Simulation summary

Task: estimate the r2SCAN+rVV10 result for a 4-atom molybdenum cluster supported on α-cristobalite SiO₂(101) with Si-H groups at a coverage of 4.9 nm⁻² (lowest-energy 3D or upright configuration) (remark: the heaped form may be barely stable, or a saddle).
Answer: shortest Mo-Mo distance in the cluster 2.09 Å, minimum distance to surface H atoms 1.84 Å, qB(cluster) 0.63 e, ms of the cluster (Hirshfeld, net) 0.0 Bohr magnetons and binding energy of the cluster to the surface, relative to the free cluster in the same frozen geometry (positive if bound) 2.04 eV

Q: What does DFT-PBEsol give for Mo5 cluster adsorbed on the bare theta-TaN(0001) surface with Ta termination (energetically best arrangement flat on the substrate)?
A: The shortest Mo-Mo distance in the cluster is 2.37 Å, the minimum distance to surface Ta atoms is 2.53 Å, the qB(cluster) is -1.43 e, the ms of the cluster (Hirshfeld, net) is 0.0 Bohr magnetons and the binding energy of the cluster to the surface, relative to the free cluster in the same frozen geometry (positive if bound) is 19.57 eV.

Q: What does r2SCAN+rVV10 give for 4-atom Mo cluster on CH₃-covered Si(111) with full coverage of one CH₃ on each top-layer Si atom (energetically best arrangement flat on the substrate) (remark: may include a change of the surface itself)?
A: The shortest Mo-Mo distance in the cluster is 2.25 Å, the minimum distance to surface H atoms is 2.41 Å, the qB(cluster) is 0.15 e, the ms of the cluster (Hirshfeld, net) is 0.0 Bohr magnetons and the binding energy of the cluster to the surface, relative to the free cluster in the same frozen geometry (positive if bound) is 0.82 eV.

Q: What does r2SCAN+rVV10 give for a 3-atom Mo cluster on TiN(111), with a full layer of O in the places of the next N, and H on one O in three (energetically best arrangement flat on the substrate) (remark: an idealized termination; the flat form isn't level)?
A: The shortest Mo-Mo distance in the cluster is 2.18 Å, the minimum distance to surface O atoms is 2.06 Å, the qB(cluster) is 0.85 e, the ms of the cluster (Hirshfeld, net) is 0.9 Bohr magnetons and the binding energy of the cluster to the surface, relative to the free cluster in the same frozen geometry (positive if bound) is 3.39 eV.

Task: estimate the r2SCAN+rVV10 result for a 5-atom Mo cluster on Ir(111) (lowest flat-lying form).
Answer: shortest Mo-Mo distance in the cluster 2.37 Å, minimum distance to surface Ir atoms 2.50 Å, qB(cluster) 2.39 e, ms of the cluster (Hirshfeld, net) 0.0 Bohr magnetons and binding energy of the cluster to the surface, relative to the free cluster in the same frozen geometry (positive if bound) 18.19 eV

Task: estimate the r2SCAN+rVV10 result for a 3-atom Mo cluster on bare α-Al2O3(0001) (lowest heaped or upright form).
Answer: shortest Mo-Mo distance in the cluster 2.16 Å, minimum distance to surface O atoms 2.06 Å, qB(cluster) 0.29 e, ms of the cluster (Hirshfeld, net) 0.0 Bohr magnetons and binding energy of the cluster to the surface, relative to the free cluster in the same frozen geometry (positive if bound) 4.77 eV

Q: What does r2SCAN+rVV10 give for a 6-atom Mo cluster on bare TiC(100) (lowest heaped or upright form)?
A: The shortest Mo-Mo distance in the cluster is 2.42 Å, the minimum distance to surface C atoms is 1.98 Å, the qB(cluster) is 1.14 e, the ms of the cluster (Hirshfeld, net) is 1.6 Bohr magnetons and the binding energy of the cluster to the surface, relative to the free cluster in the same frozen geometry (positive if bound) is 13.88 eV.

Task: estimate the r2SCAN+rVV10 result for adsorbed Mo cluster of size n = 5 on Al(111) (lowest-energy 3D or upright configuration).
Answer: shortest Mo-Mo distance in the cluster 2.30 Å, minimum distance to surface Al atoms 2.52 Å, ms of the cluster (Hirshfeld, net) 0.0 Bohr magnetons and binding energy of the cluster to the surface, relative to the free cluster in the same frozen geometry (positive if bound) 10.45 eV

Task: estimate the r2SCAN+rVV10 result for 2-atom Mo cluster on a free-standing MoS₂ monolayer with 1/16 of the top-layer S atoms removed (energetically best arrangement flat on the substrate) (remark: the flat form isn't level).
Answer: shortest Mo-Mo distance in the cluster 2.12 Å, minimum distance to surface S atoms 2.47 Å, qB(cluster) 0.95 e, ms of the cluster (Hirshfeld, net) 1.0 Bohr magnetons and binding energy of the cluster to the surface, relative to the free cluster in the same frozen geometry (positive if bound) 4.78 eV

Q: What does r2SCAN+rVV10 give for adsorbed Mo cluster of size n = 3 on Cu(100) (lowest-energy 3D or upright configuration)?
A: The shortest Mo-Mo distance in the cluster is 2.24 Å, the minimum distance to surface Cu atoms is 2.57 Å, the qB(cluster) is 0.72 e, the ms of the cluster (Hirshfeld, net) is 0.3 Bohr magnetons and the binding energy of the cluster to the surface, relative to the free cluster in the same frozen geometry (positive if bound) is 6.07 eV.

Q: What does r2SCAN+rVV10 give for an adsorbed molybdenum cluster of 6 atoms on the clean W-terminated WC(0001) surface (energetically best arrangement flat on the substrate)?
A: The shortest Mo-Mo distance in the cluster is 2.34 Å, the minimum distance to surface W atoms is 2.49 Å, the qB(cluster) is -0.62 e, the ms of the cluster (Hirshfeld, net) is 0.0 Bohr magnetons and the binding energy of the cluster to the surface, relative to the free cluster in the same frozen geometry (positive if bound) is 18.95 eV.

Q: What does r2SCAN+rVV10 give for a 6-atom Mo cluster on bare α-MoO3(010) (lowest heaped or upright form) (remark: an atom lies within the surface)?
A: The shortest Mo-Mo distance in the cluster is 2.39 Å, the minimum distance to surface O atoms is 1.94 Å, the qB(cluster) is 6.59 e, the ms of the cluster (Hirshfeld, net) is 0.0 Bohr magnetons and the binding energy of the cluster to the surface, relative to the free cluster in the same frozen geometry (positive if bound) is 18.85 eV.